First-principles data

RPBE//rev-vdW-DF2 gives the reaction of adsorbed MoO2Br2 with adsorbed Zn to give adsorbed MoO2Br and adsorbed ZnBr on Mo(110) pre-covered with 14.3 Zn atoms per nm² (1.12 nm² cell) (remark: the top lies below the separated reactants or products) an activation barrier with respect to the separately adsorbed reactants of -0.15 eV. r2SCAN+rVV10//rev-vdW-DF2 predicts that the step in which adsorbed CHCHCCHCH2CHC and adsorbed O react to give adsorbed CCHCH2CHCCHC and adsorbed OH on Pt(111) (remark: the same calculation in rev-vdW-DF2 missed its lab check) has an activation barrier with respect to the separately adsorbed reactants of 1.74 eV. RPBE//rev-vdW-DF2 gives the reaction Si2H6* + I* → SiH3SiH2* + HI* on Si-terminated tetragonal MoSi2(112) precovered with 5.6 I per nm² (1.24 nm² cell) (remark: the surface itself rearranges; the layer rearranges into a higher form than its reference, and a lower one may exist; the search may have missed a lower arrangement of the layer) an activation barrier with respect to the separately adsorbed reactants of 2.01 eV, an ETS − E(separately adsorbed products) of 1.53 eV and a change in apparent activation energy relative to the clean surface, both measured from the gas phase of 2.39 eV. r2SCAN+rVV10//rev-vdW-DF2 predicts that the migration of one CH3CH(CH2)CH3 group from surface-bound Al(CH3CH(CH2)CH3)3Br to surface-bound TaBr4 to produce Al(CH3CH(CH2)CH3)2Br* and Ta(CH3CH(CH2)CH3)Br4* on the Al-terminated Al3Ta(110) slab (remark: the same calculation in rev-vdW-DF2 missed its lab check; a much lower path may exist) has an activation barrier with respect to the separately adsorbed reactants of 1.86 eV. optB88-vdW//rev-vdW-DF2 predicts that WCl5_ads + H_ads → WCl4_ads + HCl_ads on the Si-terminated tetragonal WSi2(112) surface pre-covered by 7.2 hydrogen atoms per square nanometre (1.24 nm² cell) (remark: the same calculation in rev-vdW-DF2 missed its lab check on clean surfaces' barriers; the layer rearranges into a higher form than its reference, and a lower one may exist; the barrier may be too low, as DFT didn't follow the whole path; DFT didn't follow the whole path) has an activation barrier with respect to the separately adsorbed reactants of 1.39 eV. RPBE//rev-vdW-DF2 predicts that the reaction TiCp(NH)Cl3* + H* → TiCp(NH)Cl2* + HCl* on N/Ti-terminated TiN(100) (remark: a reactant or product has no intact minimum) has an activation barrier with respect to the separately adsorbed reactants of 1.66 eV. rev-vdW-DF2 predicts that the reaction HfBr2* + H* → HfBr* + HBr* on Si-terminated HfSi(210) (axes b < c < a) (remark: this method missed its lab check; the saddle is mainly another motion than the bond's breaking) has an activation barrier with respect to the separately adsorbed reactants of 2.71 eV. r2SCAN+rVV10//rev-vdW-DF2 predicts that the reaction of adsorbed IrF6 with adsorbed B to give adsorbed IrF5 and adsorbed BF on Ir(111) pre-covered with 21.3 B atoms per nm² (1.03 nm² cell) (remark: the same calculation in rev-vdW-DF2 missed its lab check on clean surfaces' barriers; the surface itself rearranges; an adsorbed state may be short-lived; the search may have missed a lower arrangement of the layer; the barrier may be too low, as DFT didn't follow the whole path; only an estimate, as no saddle converged) has an activation barrier with respect to the separately adsorbed reactants of 1.22 eV. r2SCAN+rVV10//rev-vdW-DF2 predicts that the reaction H2O* + F* → HF* + OH* on Rh(111) precovered with 11.9 F per nm² (1.01 nm² cell) (remark: the same calculation in rev-vdW-DF2 missed its lab check on clean surfaces' barriers; the barrier may be too low, as DFT didn't follow the whole path; the slab's lower magnetic state isn't used) has an activation barrier with respect to the separately adsorbed reactants of 0.97 eV. optB88-vdW//rev-vdW-DF2 gives the reaction of adsorbed 1-dimethylamino-2-propoxide with CH3CH2OH* to form adsorbed 1-dimethylamino-2-propanol and CH3CH2O* on Ni(111) (Hdmap: 1-dimethylamino-2-propanol, dmap: 1-dimethylamino-2-propoxide) (remark: the same calculation in rev-vdW-DF2 missed its lab check; the saddle has no imaginary mode on a rigid slab) an activation barrier with respect to the separately adsorbed reactants of 0.39 eV. r2SCAN+rVV10//rev-vdW-DF2 predicts that MoI(ads) + H(ads) → Mo(ads) + HI(ads) on Si-terminated Mo5Si3(110) (remark: the same calculation in rev-vdW-DF2 missed its lab check; the path's real top is probably higher; only an estimate, as no saddle converged) has an activation barrier with respect to the separately adsorbed reactants of 3.00 eV. rev-vdW-DF2 gives the reaction TaCp(CO)4* + H* → Ta(CO)4* + CpH* on N-terminated ε-TaN(10-11) (remark: this method missed its lab check; only an estimate, as no saddle converged) an activation barrier with respect to the separately adsorbed reactants of 0.86 eV. r2SCAN+rVV10//rev-vdW-DF2 gives the reaction NH2* + O* → NH* + OH* on Al/Cu-terminated η2-CuAl(001) (axes b < c < a) (remark: the same calculation in rev-vdW-DF2 missed its lab check) an activation barrier with respect to the separately adsorbed reactants of 1.00 eV. optB88-vdW//rev-vdW-DF2 gives the elementary step Mo(NH)F4* + H* → Mo(NH)F3* + HF* on β-Mo2N(001) with mixed Mo/N termination (remark: the same calculation in rev-vdW-DF2 missed its lab check; only an estimate, as no saddle converged) an activation barrier with respect to the separately adsorbed reactants of 2.05 eV. r2SCAN+rVV10//rev-vdW-DF2 predicts that the reaction Ti(N(CH3)2)3(Cp)* + H* → Ti(N(CH3)2)3* + CpH* on Si-terminated C49-TiSi2(021) (axes a < c < b) (remark: the same calculation in rev-vdW-DF2 missed its lab check; the path may rise further; only an estimate, as no saddle converged) has an activation barrier with respect to the separately adsorbed reactants of 1.98 eV. r2SCAN+rVV10//rev-vdW-DF2 predicts that the reaction Cu(Me-amd)* + H* → Cu* + HMe-amd* on Al-terminated θ-CuAl2(001) precovered with 16.4 H per nm² (1.46 nm² cell, HMe-amd: N,N'-dimethylacetamidine, Me-amd: N,N'-dimethylacetamidinate) (remark: the same calculation in rev-vdW-DF2 missed its lab check on clean surfaces' barriers; the surface itself rearranges; the layer rearranges into a higher form than its reference, and a lower one may exist; an adsorbed state may be short-lived; it may split as it lands; the barrier may be too high, as the path starts above the reactants' lowest state; the search may have missed a lower arrangement of the layer; may include a further rebuilding of the surface; a lower path, on which other bonds change too, may exist; the barrier may be too low, as DFT didn't follow the whole path; DFT didn't follow the whole path) has an activation barrier with respect to the separately adsorbed reactants of 2.35 eV.